Calculated properties

[HSE06 hybrid DFT] theta-Al2O3 (C2/m), substitutional gallium on the aluminum site neighboring substitutional magnesium on the aluminum site, charge +1, spin 1, on the Al site with 4 O at a mean 1.77 Å and the Al site with 6 O at a mean 1.93 Å, about C1 symmetry, nucleus: O with 2 Al at 1.83 to 1.97 Å and 1 Mg at 2.12 Å, with the most spin: atomic p spin population ρp (PAW sphere) = 0.647 electrons
[HSE06 hybrid DFT] α-quartz SiO2 (P3221), As on Si's site next to Ga on Si's site, charge -1, spin 1/2, about C1 symmetry, nucleus: O with 1 Si at 1.62 Å and 1 As at 1.84 Å, 1.84 Å from the atom with the most spin (remark: this charge is never the stable one): atomic p spin population ρp (PAW sphere) = 0.195 electrons
[HSE06 hybrid DFT] monoclinic HfO2 (P21/c), Sn on Hf's site next to Sr on Hf's site, charge -1, spin 1/2, about C1 symmetry, nucleus: O with 3 Hf at 2.05 to 2.12 Å, 2.71 Å from the atom with the most spin (remark: this charge is never the stable one): atomic p spin population ρp (PAW sphere) = 0.018 electrons
[HSE06 hybrid DFT] wurtzite AlN (P63mc), Ge on Al's site next to interstitial H, charge +1, spin 1/2, about Cs symmetry, nucleus: N with 4 Al at 1.88 to 1.90 Å, 2.29 Å from the atom with the most spin, mean of 2 alike (remark: this charge is never the stable one): atomic p spin population ρp (PAW sphere) = 0.044 electrons
[HSE06 hybrid DFT] ordered Hf0.5Zr0.5O2 (Pc), substitutional magnesium on the hafnium site neighboring substitutional yttrium on the hafnium site, polar orthorhombic phase, Hf and Zr in alternate (001) planes, charge 0, spin 1/2, about C1 symmetry, nucleus: O with 2 Zr at 2.09 to 2.10 Å, 1 O at 2.17 Å and 1 Hf at 2.63 Å, with the most spin (remark: a lower, rearranged state exists): atomic p spin population ρp (PAW sphere) = 0.517 electrons
[HSE06 hybrid DFT] m-ZrO2, substitutional osmium on the zirconium site, charge +3, spin 1/2, about C1 symmetry, nucleus: O with 1 Os at 1.94 Å and 3 Zr at 2.28 to 2.49 Å, 1.94 Å from the atom with the most spin: atomic p spin population ρp (PAW sphere) = 0.060 electrons
[HSE06 hybrid DFT] GaN, substitutional iridium on the gallium site, charge -1, spin 3/2, about C3v symmetry, nucleus: N with 3 Ga at 1.90 to 1.91 Å and 1 Ir at 2.14 Å, 2.14 Å from the atom with the most spin, mean of 3 alike: atomic p spin population ρp (PAW sphere) = 0.088 electrons
[HSE06 hybrid DFT] beta-Ga2O3 (C2/m), substitutional iron on the gallium site neighboring substitutional lithium on the gallium site, charge -2, spin 5/2, on the Ga site with 6 O at a mean 2.00 Å and the Ga site with 6 O at a mean 2.00 Å, about C1 symmetry, nucleus: O with 2 Ga at 1.82 to 1.92 Å and 1 Fe at 2.03 Å, 2.03 Å from the atom with the most spin: atomic p spin population ρp (PAW sphere) = 0.075 electrons